Simulation summary

[r2SCAN meta-GGA] wurtzite AlN [P63mc], Sc on Al's site next to a vacancy of Al, net spin 1 μB at charge -2 and 0 μB at charge -3, in a metastable form at charge -2: mass-weighted displacement ΔQ between charge states -2 and -3 = 1.48 amu^½ Å, maximum atomic displacement between charge states -2 and -3 = 0.19 Å
[r2SCAN meta-GGA] beta-N₄Si₃, pair made of a B-for-Si substitution and a N monovacancy, 3-fold Si-coordinated N site, mean distance 1.73 Å, total magnetic moment 1 μB for q = +1 and 0 μB for q = 0 (remark: one charge is never the lowest (negative U)): mass-weighted displacement ΔQ between charge states +1 and 0 = 2.75 amu^½ Å, maximum atomic displacement between charge states +1 and 0 = 0.34 Å
[HISS] α-quartz O₂Si [P3₂21, No. 154], pair made of a C-for-Si substitution and an O monovacancy, total spin moment of 0 μB in the +2 charge state and 1 μB in the +1 charge state, with a metastable structure in the +2 charge state (remark: one charge is never the lowest (negative U)): mass-weighted displacement ΔQ between charge states +2 and +1 = 3.61 amu^½ Å, maximum atomic displacement between charge states +2 and +1 = 0.60 Å
[HSE06 hybrid DFT] Si, pair made of a substitutional Au atom and vanadium at an interstitial site, spin-polarized, total moment 2 μB at charge state 0 and 3 μB at charge state -1: mass-weighted displacement ΔQ between charge states 0 and -1 = 1.50 amu^½ Å, maximum atomic displacement between charge states 0 and -1 = 0.11 Å
[DD-r2SCAN] baddeleyite (O₂Zr), Mg-for-Zr substitution, spin-polarized, total moment 2 μB at charge state +2 and 1 μB at charge state +1 (remark: the same atoms are lower as another defect): mass-weighted displacement ΔQ between charge states +2 and +1 = 2.65 amu^½ Å, maximum atomic displacement between charge states +2 and +1 = 0.16 Å
[HISS] bixbyite In₂O₃, pair made of a Sn-for-In substitution and an In monovacancy, In sites with 6 O ligands, mean bond length 2.18 Å, and 6 O ligands, mean bond length 2.19 Å, net spin moment 1 μB when the charge is -1 and 0 μB when it is -2, metastable geometry at charge -2 (remark: one charge is never the lowest (negative U)): mass-weighted displacement ΔQ between charge states -1 and -2 = 2.75 amu^½ Å, maximum atomic displacement between charge states -1 and -2 = 0.13 Å